- RbMgSb (space group P4/nmm, no. 129): DFT-PBEsol heat of formation -0.58 eV per atom
- Ir4AlIn2Sn3 (space group P2/m, no. 10): DFT-HSE06 heat of formation -0.42 eV per atom
- ZnGa2S2Te2 (space group P1, no. 1): PET-OMat-S (machine-learned potential) heat of formation -0.53 eV per atom
- SrThBr6 (space group Pmma), sheet, 1 layer: r²SCAN+D3(BJ) heat of formation -2.30 eV per atom
- Cd2GeAs4 (space group Pnma, no. 62): PET-OMat-S (machine-learned potential) heat of formation -0.08 eV per atom
- Cs4Ca2Cl4IBr3 (space group Amm2, no. 38): AM05 (remark: doubtful: it includes the strain energy of another functional's geometry) heat of formation -2.34 eV per atom
- BaAg4Sb2 (space group P42/mnm, no. 136): MACE-MPA-0 (machine-learned potential) heat of formation -0.32 eV per atom
- AgZnGaS3 (space group Cm): DFT-PBEsol heat of formation -0.61 eV per atom
- KLiHgF6 (space group P312, no. 149): DFT-r2SCAN heat of formation -1.91 eV per atom
- YLuBiSbO8 (space group C2, no. 5): DFT-r2SCAN heat of formation -2.38 eV per atom
- CaAg2Se2 (space group P-3m1, no. 164): DFT-PBEsol heat of formation -0.83 eV per atom
- TiWMoAl (space group F-43m, no. 216): SOGGA (remark: doubtful: it includes the strain energy of another functional's geometry) heat of formation -0.11 eV per atom
- TiSnPtS6 (space group Cm, no. 8), nanosheet, 1-layer: DFT-HSE06 (remark: doubtful: it includes the strain energy of another functional's geometry) heat of formation -0.76 eV per atom
- Ni2PtAgCu4 (space group Pmm2, no. 25): DFT-HSE06 heat of formation 0.06 eV per atom
- Y6PSb5 (space group C2/m, no. 12): PET-OMat-S (machine-learned potential) heat of formation -1.22 eV per atom
- MoCu3RuNi3 (space group Pmm2, no. 25): r²SCAN+rVV10 heat of formation 0.23 eV per atom